DFT results

- MnVO(PO4) (space group P-1): r2SCAN+U second-order elastic constant C11 187 GPa, second-order elastic constant C12 43.2 GPa, second-order elastic constant C13 68.9 GPa, second-order elastic constant C22 193 GPa, second-order elastic constant C23 46.5 GPa, second-order elastic constant C33 170 GPa
- Y4CPS2 (space group P2/m): r²SCAN second-order elastic constant C11 195 GPa, second-order elastic constant C12 49.2 GPa, second-order elastic constant C13 59.0 GPa, second-order elastic constant C22 195 GPa, second-order elastic constant C23 59.8 GPa, second-order elastic constant C33 174 GPa
- MoPtSi (space group Pnma): r²SCAN second-order elastic constant C11 310 GPa, second-order elastic constant C12 197 GPa, second-order elastic constant C13 199 GPa, second-order elastic constant C22 373 GPa, second-order elastic constant C23 173 GPa, second-order elastic constant C33 426 GPa
- Eu2O2Te (space group I4/mmm): r²SCAN second-order elastic constant C11 103 GPa, second-order elastic constant C12 70.9 GPa, second-order elastic constant C13 23.2 GPa, second-order elastic constant C33 72.6 GPa, second-order elastic constant C44 13.8 GPa, second-order elastic constant C66 49.5 GPa
- CaYIr2Ga (space group Imm2): r²SCAN second-order elastic constant C44 26.7 GPa, second-order elastic constant C55 46.1 GPa, second-order elastic constant C66 54.0 GPa
- Fe5Nb(PO4)6 (space group P1): r2SCAN+U second-order elastic constant C24 -6.0 GPa, second-order elastic constant C25 0.7 GPa, second-order elastic constant C26 -22.6 GPa, second-order elastic constant C34 -13.0 GPa, second-order elastic constant C35 -19.3 GPa, second-order elastic constant C36 -4.8 GPa
- SrCaTeSe (space group R3m): r2SCAN+rVV10 second-order elastic constant C11 79.1 GPa, second-order elastic constant C12 22.7 GPa, second-order elastic constant C13 29.6 GPa, second-order elastic constant C33 73.5 GPa, second-order elastic constant C44 36.6 GPa, second-order elastic constant C14 9.7 GPa
- FePd2Au3 (space group P-1): r²SCAN second-order elastic constant C24 2.2 GPa, second-order elastic constant C25 2.6 GPa, second-order elastic constant C26 -23.3 GPa, second-order elastic constant C34 -11.3 GPa, second-order elastic constant C35 -18.7 GPa, second-order elastic constant C36 3.0 GPa
- V2Rh3Pt3 (space group Pm): r²SCAN second-order elastic constant C46 -1.2 GPa
- NaCrP2S6 (space group P2_1/c): r²SCAN second-order elastic constant C44 21.6 GPa, second-order elastic constant C55 5.7 GPa, second-order elastic constant C66 2.5 GPa, second-order elastic constant C15 -2.7 GPa, second-order elastic constant C25 -3.6 GPa, second-order elastic constant C35 -4.3 GPa
- Mn4Se5S (space group C2/m): r²SCAN second-order elastic constant C11 100 GPa, second-order elastic constant C12 29.7 GPa, second-order elastic constant C13 29.0 GPa, second-order elastic constant C22 114 GPa, second-order elastic constant C23 30.6 GPa, second-order elastic constant C33 67.7 GPa
- TiNb (space group P2_1/m): r²SCAN second-order elastic constant C44 28.4 GPa, second-order elastic constant C55 28.7 GPa, second-order elastic constant C66 22.4 GPa, second-order elastic constant C15 3.6 GPa, second-order elastic constant C25 -3.1 GPa, second-order elastic constant C35 7.5 GPa